r2SCAN run on hexagonal CaZrAu₂Ga₂(0001) surface (space group P6̄m2, hexagonal) finished: work function = 2.24 eV